PdSiTi (space group Pnma) by r²SCAN → electrons per atom (filled shells, Ti 3d) 2.9, band centre from the Fermi level (filled shells, Ti 3d) -1.79 eV, electrons per atom (filled shells, Pd 4d) 9.2, band centre from the Fermi level (filled shells, Pd 4d) -4.29 eV, electrons per atom (filled shells, Si 3p) 3.1, band centre from the Fermi level (filled shells, Si 3p) -3.55 eV
AgSiTm (space group P-62m) by r²SCAN → bulk modulus 101 GPa
LaPtCu4 (space group P-6m2) by r²SCAN → volume 16.2 Å³/atom
Ba3PdZn (space group P2_1/m) by r²SCAN → mean Bader charge (Ba) 0.91 e, mean Bader charge (Pd) -1.83 e, mean Bader charge (Zn) -0.91 e